Crystal  Space group  System  Theory  Remark  Work function Φ [eV]
TiAgAl2  I-4m2  (100) surface, 7.8 Å film  WC  -  4.20
Ag5Au4  #139  (100) slab, 8.6 Å film  mBEEF  doubtful  4.42
Bi2InPd6  -  thin (10-10)-oriented layer, about 13 Å thick (on the ordered crystal's own axes)  SCAN+rVV10  -  4.51
scandium(III) bromide  -  O-for-Br substitution in a sheet, 1 in 24  DFT (PBEsol)  -  7.21